With optB88-vdW, we obtain for MoPt<sub>3</sub> in P4/mmm, no. 123 an average DOS within approximately ±0.2 eV of the Fermi level of 0.711 states/eV per atom and an average Fermi velocity of 5.845 10⁵ m/s.

Calculations on Ti5Si in R32 with OFR2 yield a cell volume per atom of 15.9 A^3/atom.

Calculations on Al3GaO6 in Pc (+2% uniaxial strain along [010]) with PBEsol yield a cell volume per atom of 8.7 A^3/atom.

Calculations on MgRuO<sub>4</sub> in P2/c, no. 13 with optB86b-vdW yield an average DOS within approximately ±0.4 eV of the Fermi level of 0.636 states/eV per atom.